Calculated properties

formula & case & method & remark & aluminum-27 A-tensor principal value closest to zero [MHz] & principal ²⁷Al hyperfine coupling of second-largest magnitude [MHz] & principal ²⁷Al hyperfine coupling of largest magnitude [MHz] \\
\hline
AlN (aluminium nitride) & Al-on-N antisite, charge +1, spin 3/2, about C3v symmetry, nucleus: Al with 4 N at 1.87 to 1.90 Å, 4.91 Å from the atom with the most spin, mean of 6 alike & HSE06 & the isotropic part lacks core polarization & 3.42 & 3.50 & 5.09 \\
theta-aluminium oxide & O vacancy complexed with an Al vacancy, charge 0, spin 1/2, on the Al site with 4 O at a mean 1.77 Å and the O site with 3 Al at a mean 1.83 Å, about Cs symmetry, nucleus: Al with 4 O at 1.75 to 1.81 Å, 3.13 Å from the atom with the most spin, mean of 2 alike & HSE06 & the isotropic part lacks core polarization & 0.11 & -1.60 & -1.65 \\